Crystal, Space group, System, Method, Remark, Result
F8 H2 Ir1 Na2, "C2/m, no. 12", -, r²SCAN, -, energy of formation -2.15 eV per atom
Au1 Ga2 Ir2, "P4/mbm, no. 127", -, r²SCAN, -, mean Bader charge (Ir) -0.73 e; mean Bader charge (Au) -0.15 e; mean Bader charge (Ga) 0.81 e
Mo2 Se4 Te2 W1, "P3m1, no. 156", -, r2SCAN+rVV10, -, gap slope with pressure 20.8 meV/GPa; calculated gap slope with log volume -0.70 eV; calculated least direct gap slope with log volume -1.93 eV; hydrostatic bulk modulus 33.5 GPa
Na2 O7 Si3, "P21/c, no. 14", -, r²SCAN, -, mean electron mass 0.52 electron masses
Au1 Bi2 Y6, "P-62m, no. 189", -, r2SCAN+rVV10, -, states at Fermi level with spin-orbit coupling 0.59 per eV per atom
Co3 Ga16 Tb4, "P4/mmm, no. 123", -, r²SCAN, 4f levels left out, calculated band gap 0.00 eV
F3 Li1 Sn1, "R3m, no. 160", tin-119 Mössbauer spectra, r²SCAN, -, isomer shift against CaSnO3 or SnO2 (Sn) 3.63 mm/s; quadrupole splitting (Sn) 2.12 mm/s; field gradient Vzz (Sn) -25.6 ×10²¹ V/m²; field gradient's asymmetry (Sn) 0.00
Mg4 Pd15 Ta1, "P4/mmm, no. 123", -, r²SCAN, -, resistivity times mean free path along worst axis 22.3 ×10⁻¹⁶ Ω m²
Bi1 Mg14 Nb1, "P-6m2, no. 187", -, r²SCAN, -, "sizes of spin moments (with spin-orbit coupling, Nb) 1.27 μB"
La2Pd3Zn, Fmmm, -, r²SCAN, -, volume 22.5 Å³ per atom
Cr2AlB2, Cmmm, -, r²SCAN, "With all its spins parallel, the crystal lies 4.6 meV per spin above this order in r2SCAN, which is far more than in the model. So its spins don't follow the model, and none of these values can be relied on", Curie Weiss temperature 198 K
C9H13Cl2N3O4PtS, "P-1, no. 2", -, r2SCAN+rVV10, -, calculated least direct gap with spin-orbit coupling 1.63 eV